Q: What does rev-vdW-DF2 give for CuZn₂Au₃Ni₆ (space group C2/m) (remark: doubtful: it includes the strain energy of another functional's geometry)?
A: The ΔE_mix vs. P4/mmm Ni₂AuZn and P4/mmm Ni₂AuCu is 6.524 meV per atom.